Computed values

β-Si3N4 in P63/m, O on N's site next to a vacancy of Si, charge -3, on the N site with 3 Si at 1.73 Å, atom: N with 2 Si at 1.61 to 1.62 Å, 1.9 Å from the defect by HSE06 ΔSCF on r2SCAN geometries (remark: such values missed their lab check) => N 1s XPS chemical shift vs. the equivalent site in the defect-free crystal -4.17 eV, N 1s core-level shift with respect to the site-averaged pristine bulk value -4.07 eV
pentatitanium trisilicide in P6₃/mcm, Au replacing Ti, the lowest of the inequivalent sites, rich limits set by the pure elements or spontaneous vacancies, ignoring other compounds by RPBE on r2SCAN geometries (remark: not checked against measurements) => E_sol(Au), Ti-rich, μ_Au = E_bulk(Au) 1.27 eV, E_sol(Au), Si-rich, μ_Au = E_bulk(Au) 0.07 eV